Within r2SCAN, a Ga₆Zn₆Ag(121) slab (Immm) (remark: perhaps lowered by a distortion) is found to have a surface energy of 0.43 J/m².

The (210) surface of YNb3O9 (Pmc21) was studied in r2SCAN, where its surface energy equals 0.74 J/m².

Within r2SCAN, a Ca₂Na₅(0001) slab (R-3m) is found to have a surface energy of 0.18 J/m².

an AlZnSbTe(001) slab (Pmm2) was studied in r2SCAN+rVV10 (remark: may be polar), where its surface energy equals 0.66 J/m².

Within r2SCAN, a Zn₂BaO₃(110) slab (Cmc2₁) is found to have a surface energy of 0.74 J/m².

Within r2SCAN+rVV10, a CeTl₂Se₃(101) slab (P2₁/m) (remark: perhaps lowered by a distortion) is found to have a surface energy of 0.36 J/m².

a zinc silicate-III(210) slab was studied in r2SCAN, where its surface energy equals 0.82 J/m².

Within PBEsol, a Ti₃Si(510) slab (P4₂/n) is found to have a surface energy of 2.26 J/m².

an ordered Mg₀.₆Hg₀.₄Se(101) slab (I-4m2) was studied in r2SCAN+rVV10 (remark: may be polar), where its surface energy equals 0.55 J/m².

Within r2SCAN+rVV10, a P₂TeSe₂(201) slab (C2/m) is found to have a surface energy of 0.19 J/m².

Within r2SCAN+rVV10, a GaCdAgTe₃(100) slab (C222₁) is found to have a surface energy of 0.42 J/m².

Within r2SCAN+rVV10, the (20-21) surface of Mg6GaGe2 (P-62m) is found to have a surface energy of 0.92 J/m².